DFT results

Task: estimate the r2SCAN+rVV10 result for In2TeS (Pmn21).
Answer: atomic volume 28.3 Å³/atom

Q: What does r2SCAN meta-GGA give for ZrNbP (Pnma)?
A: The shear modulus G is 107 GPa and the modulus of elasticity is 268 GPa.

Q: What does HSE06 hybrid DFT give for La2ScGaO6 (P21/c)?
A: The computed minimum vertical gap between the valence and conduction bands is 6.15 eV.

Task: estimate the r2SCAN meta-GGA result for double perovskite Ba₂ScTaO₆.
Answer: energy required to liberate one O₂ molecule 11.15 eV per molecule and first-step weight loss due to O₂ release 8.0 %